DFT results

At the r²SCAN level, VCuIn2 (space group P4/mmm) shows a formation energy of 0.12 eV/atom.
At the SevenNet-l3i5 (machine-learned potential) level, Sr₄Ga₂C (strontium gallium carbide) (space group I4₁/amd) shows a bulk modulus of 33 GPa.
At the r²SCAN level, SbInF6 (space group R-3) shows a formation energy of -2.58 eV/atom.
According to r²SCAN, Sc4PdAg3 (space group P4/mmm) has a bulk modulus of 96 GPa.
According to r²SCAN, UHg2 (space group P6/mmm) has a net magnetic moment of 1.13 μB/atom.
According to MACE-MPA-0 (machine-learned potential), the Ca-Au-Ga compound CaAuGa (space group Pnma) ([001], [100] shear strain component = +5.4%) has an energy relative to the unstrained cell of 3.825 meV/atom and a shear stress of 1.044 GPa.
According to LDA, SSe₃Te₂Zr₃ (space group P3m1) has a density of states within about 0.2 eV of the Fermi level of 0.230 states/eV per atom.
According to r²SCAN, AlAs₂B₇Sb₆ (space group Pm) has a volume of 18.3 Å³/atom.
At the PBEsol level, Cu₃AgAl₄O₈ (copper silver aluminum oxide) (space group R3̄m) shows an elastic constant C33 of 556.1 GPa, an elastic constant C44 of 34.99 GPa, a Poisson's ratio (Hill average) of 0.308, a longitudinal speed of sound in a polycrystal of 7.201 km/s, a transverse speed of sound in a polycrystal of 3.791 km/s and an elastic Debye temperature of 582.6 K.
At the r²SCAN level, IrNTe (space group P2₁/c) shows an elastic Debye temperature of 395.7 K.
According to PET-OMat-S (machine-learned potential), the Ba-Mg-Zn compound BaMgZn₂ (space group R3m) (uniaxially strained by -2% along [0001]) has a volume of 27.8 Å³/atom.
At the N12 level, V3Zn2 (space group I4/mmm) shows a lowest optical phonon at the zone centre (negative if imaginary) of 111.2 cm⁻¹.
At the PBEsol level, ordered Sc₀.₅Ga₀.₅N (space group R3̄m) shows a lowest optical phonon at the zone centre (negative if imaginary) of 134.7 cm⁻¹.
According to PBEsol, divanadium carbide (space group I4/mcm) has a density of states within about 0.2 eV of the Fermi level of 0.462 states/eV per atom.
At the HSEsol level, ordered Mg₀.₅Hg₀.₅S (space group P2₁/m) shows a calculated band gap of 2.11 eV.
According to LDA, BiSbO4 (space group Cmmm) has a calculated band gap of 0.87 eV.
At the SevenNet-l3i5 (machine-learned potential) level, Fe5B2 (space group C2/c) shows a lowest optical phonon at the zone centre (negative if imaginary) of 104.5 cm⁻¹.
At the r²SCAN+D3(BJ)+SOC level, delafossite copper indium oxide ([11̄00], [112̄0] shear strain component = +4.5%) (remark: doubtful) shows a hole mass (harmonic mean over directions) of 2.262 m_e.
At the TM level, CaNiSi2 (space group R-3m) shows a volume of 17.0 Å³/atom.
According to PBEsol, Co₅WSi₄ (cobalt tungsten silicide) (space group P4/mmm) has a net magnetic moment of 0.25 μB/atom.
At the HSE06 level, Ta₂SnTe₆ (tantalum tin telluride) (space group C2/m) shows a calculated band gap of 0.00 eV.
At the r²SCAN level, zinc(II) selenide (space group Fm3̄m) (at 4 gigapascals) shows a lattice constant a of 5.238 Å, a density of 6.673 g/cm³, a mean distance to the nearest neighbour of 2.619 Å, a shortest distance from Zn to its first shell of neighbours of 2.619 Å, a longest distance from Zn to its first shell of neighbours of 2.619 Å and a change in volume of -4.378 %. As measured, ZnSe (F-43m) at ambient pressure has a density of 5.26 g/cm³ (theoretical density).
At the rev-vdW-DF2 level, S₅SeSn₂W (space group P3m1) shows a formation energy of -0.44 eV/atom.
According to r²SCAN, the Mn-Fe-Pt compound Mn₂Fe₃Pt₅ (space group P4/mmm) (remark: not the ground state; without LO-TO splitting) has a highest zone-center phonon frequency of 261 cm-1.